| formula | symmetry | case | method | remark | result | experiment |
|---|---|---|---|---|---|---|
| Ni3Se2 | Cmcm | constrained to the Ni3Te2 lattice | AM05 | - | DOS near EF (about ±0.2 eV) 1.204 states/eV per atom | - |
| VSn2Pt2S10 | P-3m1 | - | PBE0 | - | max. atomic spin moment ms 1.276 μ_B | - |
| He | Im-3m | - | rVV10 | - | computed VBM–CBM gap 17.90 eV | - |
| SrGaTaO5 | C2/c | [010] axis strained uniaxially by +1.5% | HSE06 | - | computed smallest direct gap 5.233 eV; strain-induced change in total energy 1.955 meV per atom; σ_uniaxial (tensile > 0) 3.214 GPa | - |
| BaTiO3 | P63/mmc | - | PBEsol | - | computed smallest direct gap 1.633 eV | BaTiO3 (P4mm): smallest direct gap 3.05 eV (298 K, optical absorption) |
| Zn6S5Te | C2 | - | r2SCAN | - | computed smallest direct gap 2.180 eV | - |
| MgVO3 | Cmcm | +2.4% biaxial strain parallel to (100), zero out-of-plane strain | CAM-B3LYP | - | computed VBM–CBM gap 7.52 eV | - |
| MgIrRuNiC | Pmmm | - | HSE06 | - | enthalpy of formation -0.11 eV/atom | - |
| RuPtCu2Al2 | Fmm2 | - | PET-OMAD-S (machine-learned potential) | - | lowest Γ-point phonon frequency excluding acoustic modes (imaginary reported as negative) -76.05 1/cm | - |
| beta-PbO2 | P42/mnm | +0.5% biaxial strain in the (110) plane | r2SCAN | - | unit-cell parameter a 5.001 Å; c 3.430 Å; theoretical density 9.262 g/cm3; mean NN distance 2.175 Å; distance from oxygen to the closest atom in its first coordination shell 2.168 Å; longest center-to-vertex distance in the O coordination polyhedron 2.193 Å | unstrained PbO2 (C4 (rutile) type, P42/mnm): a = 4.96, c = 3.39 Å; unstrained PbO2 (β, P42/mnm): density 9.375 g/cm³ (single crystal) |
| ordered TlBr0.8I0.2 | C2/m | - | r2SCAN | doubtful | harmonic average of the effective mass of holes over crystal directions 0.441 m_e | - |
| AuVF6 | R-3 | +2% uniaxial strain along [0001] | GW (G0W0 from PBEsol) | - | computed VBM–CBM gap 2.49 eV | - |
| Cd2TaN3 | C2/m | +2.4% uniaxial strain along [100], other dimensions held | M05 | - | computed smallest direct gap 2.900 eV | - |
| Na2TiWN4 | I-4 | - | MACE-MPA-0 (machine-learned potential) | without LO-TO splitting | highest optical phonon frequency at Γ 903 1/cm | - |
| MnGaGe | P4/nmm | ε_biax = +3.6% in the (001) plane | PBEsol | - | mean atomic volume 15.1 A^3/atom | - |
| YCrFeCoC | Pmmm | - | PBEsol+DMFT | - | maximum long-time d-shell magnetic moment in the paramagnetic phase 1.558 μ_B; largest equal-time local magnetic moment of any d shell 2.385 μ_B | - |
| Pb2Bi2S7 | Imma | - | r2SCAN | - | theoretical density 5.985 g/cm3; mean NN distance 2.640 Å; unit-cell parameter a 10.41 Å; unit cell dimension b 10.93 Å; c 10.31 Å; mean Pb-site bond distance (CN = 8) 3.075 Å | - |
| AlAg3 | Pm-3m | - | TM | - | enthalpy of formation -0.04 eV/atom | - |
| Mg4Mo3WN8 | Imm2 | ε_biax = -1% in the (001) plane | r2SCAN | - | me* 0.60 m_e | - |
| VRh3 | P63/mmc | constrained to the VCu3 lattice | PBEsol | - | computed VBM–CBM gap 0.00 eV | - |
| MnNiZn2 | I4/mmm | at 3 GPa | PBEsol | - | stiffness matrix element C12 99.35 GPa; stiffness matrix element C13 147.2 GPa; stiffness matrix element C33 165.8 GPa; stiffness matrix element C44 123.5 GPa; max. atomic spin moment ms 3.193 μ_B; Voigt-Reuss-Hill Poisson ratio ν_VRH 0.326 | - |
| C5H5NO3S | P21/c | P = 6 GPa | PET-OMat-S+D3(BJ) (machine-learned potential) | without LO-TO splitting | highest optical phonon frequency at Γ 3270 1/cm | - |
| ordered Zn0.5Cd0.5Te | P-4m2 | [110] axis strained uniaxially by +3% | bond-order (force field) | - | mean atomic volume 30.9 A^3/atom | - |
| Sr2CoAl | R3m | constrained to the Sr2PdAl lattice | N12 | - | DOS near EF (about ±0.2 eV) 0.952 states/eV per atom; mean Fermi velocity ⟨vF⟩ 3.104 10⁵ m/s | - |